When a sheet of BiSbTe3 (R3m) (1 layer) is calculated with r²SCAN+D3(BJ) (remark: doubtful), the E_vac − E_CBM is 4.1 eV.
We ran DFT (PBE) on the SbGa2P2As(100) surface (Imm2) (5.9 Å film) and found that its E_vac − E_CBM is 4.8 eV.
When the Zn2SSe(11-20) surface (P3m1) (3.9 Å film) is calculated with HSE06@PBE, the E_vac − E_CBM is 2.9 eV.
When the InGaMgO4(11-20) surface (R3m) (5.0 Å film) is calculated with DFT (PBE), the E_vac − E_CBM is 4.0 eV.
We ran vdW-DF-C09 on the (110) surface plane of RbAu (rubidium auride) (Pm-3m) (17.8 Å film) and found that its E_vac − E_CBM is 2.1 eV.
We ran DFT-LDA on a two-dimensional structure of GaTe (gallium telluride) (R3m) (1 layer) and found that its E_vac − E_CBM is 4.0 eV.
We ran HSE06 hybrid DFT on the chalcopyrite silver gallium telluride(110) surface (4.5 Å film) and found that its E_vac − E_CBM is 3.4 eV.
When a (110) film of PbSe (about 9 Å thick) is calculated with DFT-LDA, the E_vac − E_CBM is 4.0 eV.
We ran vdW-DF-C09 on a two-dimensional structure of ScSbSeTe2 (R3m) (1 layer) (remark: doubtful) and found that its E_vac − E_CBM is 3.4 eV.
When a two-dimensional structure of 2H-tin disulfide (P-3m1) (3 layers) is calculated with PBE+D3(BJ), the E_vac − E_CBM is 5.2 eV. When SnS2 (P-3m1) is measured, the electron affinity is 4.16 eV (single crystal, 300 K, slight surface contamination, possible band bending, XPS and IPES).
When the Cd2Zn3S3Se2(11-20) surface (R3m) (4.0 Å film) is calculated with DFT-LDA, the E_vac − E_CBM is 3.6 eV.
We ran HSE06+D3(BJ) on the SnGeN2(010) surface (Ima2) (7.7 Å film) and found that its E_vac − E_CBM is 3.0 eV.